Calculated properties

crystal & case & theory & remark & IAO partial charge on Al in the ground state [e] \\
\hline
amorphous HfO2 on amorphous Al2O3 & Al atom (bonded to 5 O at 1.77 to 1.94 Å; 2.3 Å from the defect's centre; 2.1 Å into the amorphous Al2O3 from the interface) at interstitial H (charge +1; 1.9 Å into the amorphous Al2O3 from the interface) in a stack & HSE06 hybrid DFT & one small model of the interface & 1.32 \\
a-Al2O3-coated a-SiO2 & Al atom (bonded to 1 H at 1.65 Å and 3 O at 1.71 to 1.74 Å; bonded to the added H; 2.3 Å into the amorphous Al2O3 from the interface) at an O vacancy with added 2 H (charge +2; 3.0 Å into the amorphous Al2O3 from the interface) in a stack & HSE06 hybrid DFT & one small model of the interface & 1.25 \\
Al2O3/Al0.25Ga0.75N(0001) & Al atom (bonded to 3 N at 1.87 to 1.93 Å; 1.9 Å from the defect's centre; 3.5 Å into the Al0.25Ga0.75N from the interface at the Ga face (0001) of Al0.25Ga0.75N) at an N vacancy (charge 0; spin moment 1 μB; 4.0 Å into the Al0.25Ga0.75N from the interface at the Ga face (0001) of Al0.25Ga0.75N) in a stack & HSE06 hybrid DFT & one small model of the interface; the glass has partly ordered & 0.90 \\